Computed values

DFT (r2SCAN) predicts that FrScSe₂O₈ in P-3, #147 has an electron effective mass in the ab plane of 1.4 mₑ and a m_e*[001] of 32 mₑ. DFT (r2SCAN) gives NpSrNa₂F₈ in I-4m2, #119 an electron effective mass in the ab plane of 44 mₑ. r²SCAN+U+rVV10 gives CoRbAsCl₆ in C2, #5 an electron mass parallel to the b-axis of 23 mₑ. DFT (r2SCAN) predicts that magnesium phosphide in P-3m1, #164 has an electron effective mass in the ab plane of 0.41 mₑ and a m_e*[001] of 0.26 mₑ. r²SCAN+rVV10 gives UBr2F2 in C2/m an electron effective mass along an axis tilted 7 degrees from [10−1] of 10 mₑ, an electron mass parallel to the b-axis of 17 mₑ and an electron effective mass along an axis tilted 15 degrees from [101] of 24 mₑ. r²SCAN+U gives V₃Fe₂ZnO₁₁ in P-1, #2 an effective electron mass at 3° to the a direction of 19 mₑ and a conduction-band effective mass 13° off the ac-plane normal of 41 mₑ. DFT (r2SCAN) predicts that Ga₂MnTeS₃ in P1, #1 has a m_e* at 22° from b of 1.2 mₑ, an electron mass 10° off the c-axis of 1.8 mₑ and an electron effective mass at 14° from the normal to the bc plane of 3.9 mₑ. DFT (r2SCAN) predicts that PbCs₆F₈ in R-3, #148 has an electron effective mass in the ab plane of 1.1 mₑ and a m_e*[001] of 3.2 mₑ. DFT (r2SCAN) gives Ag2PbF4 in I41/amd an electron effective mass in the ab plane of 6.0 mₑ and a m_e*[001] of 0.60 mₑ. DFT (r2SCAN) predicts that In₂SiO₅ in Pnnm, #58 has a m_e*[001] of 0.34 mₑ, an electron mass parallel to the b-axis of 0.35 mₑ and a conduction-band effective mass along a of 0.40 mₑ. r²SCAN+rVV10 predicts that RuLiCl₂F₄ in P-42₁m, #113 has an electron effective mass in the ab plane of 7.9 mₑ and a m_e*[001] of 27 mₑ. r²SCAN+U+rVV10 gives VTl₂KCl₅ in Immm, #71 a conduction-band effective mass along a of 1.5 mₑ, an electron mass parallel to the b-axis of 1.9 mₑ and a m_e*[001] of 2.7 mₑ.